Computed values

Ca-Ni-Zn compound CaNiZn2 (Cmcm)
functional: r2SCAN meta-GGA
L*: 82
CIELAB red-green coordinate a*: 1
yellowness (b*): 4
chroma C*: 4

V-Pd-Pt compound V2PdPt (Cmmm)
functional: r2SCAN meta-GGA
L*: 81
CIELAB red-green coordinate a*: 1
yellowness (b*): -1
chroma C*: 2

Ba-Pt-Sn-Bi compound Ba2Pt4SnBi3 (P-4m2)
functional: r2SCAN+rVV10
L*: 76
CIELAB red-green coordinate a*: 3
yellowness (b*): 11
chroma C*: 11

Ti4GeAsN2 (P-6m2)
functional: r2SCAN meta-GGA
L*: 79
CIELAB red-green coordinate a*: 1
yellowness (b*): 2
chroma C*: 2

Sc3Co2Si7 (Cmmm)
functional: r2SCAN meta-GGA
L*: 78
CIELAB red-green coordinate a*: 2
yellowness (b*): 2
chroma C*: 3

V4AlC2S (P-6m2)
functional: r2SCAN meta-GGA
L*: 76
CIELAB red-green coordinate a*: -4
yellowness (b*): -1
chroma C*: 4

Pt-Au-In compound Pt2AuIn4 (R-3m)
functional: r2SCAN meta-GGA
L*: 80
CIELAB red-green coordinate a*: 0.00
yellowness (b*): 4
chroma C*: 4

AgMnCr4S8 (F-43m)
functional: r2SCAN meta-GGA
L*: 63
CIELAB red-green coordinate a*: 0.00
yellowness (b*): 0.00
chroma C*: 0.00